| Formula | Symmetry | Case | experiment | Method | Result |
|---|---|---|---|---|---|
| ordered Ga₀.₈Al₀.₂Sb | R3m | (112̄0) slab, 8.8 Å thick film | Ga0.8Al0.2Sb (alloy, F-43m): band gap = 0.94 eV (300 K, cast ingot, p-type 8.6e17 to 2.8e18 cm-3, optical) | DFT (PBEsol) | calculated smallest direct gap 0.886 eV |
| CuO | P4₂/mmc | (101) slab, 7.6 Å thick film | - | PBE+D3(BJ) | density of states within about 0.2 eV of the Fermi level 0.696 states/eV per atom |